compound; system; method; remark; out-of-plane IR intensity per cell [km/mol]
amorphous SiO2 with 4.1 OH/nm²; "band of the Si-O stretch of O bonded to Hf and Si (mixed with the symmetric Hf-O stretch of O bonded to Hf and Si; motion of the slab's own bonds; the higher in wavenumber of 2 such; one mode per cell) at the reacting site before the step O-H* + (O)2HfCl2* → (O)3HfCl* + HCl (earlier: HfCl4 binds at O-H and loses Cl as HCl, then the grafted group loses Cl as HCl to another O-H), 1.5 nm² surface cell"; rev-vdW-DF2; "not checked against measurements; one small patch, and a learned potential made the glass"; 390
clean silicon (100) surface with p(2×2) dimer buckling; "band of the scissor of CH2 bonded to C and N (mixed with the antisymmetric deformation of CH3 bonded to C; antisymmetric deformation of CH3 bonded to N; 2 modes per cell) at the reacting site after the step Hf(NEtMe)4 → Hf(NEtMe)3* + NEtMe*, 1.2 nm² surface cell"; DFT-PBEsol; "not checked against measurements; the product may have lower forms"; 4.2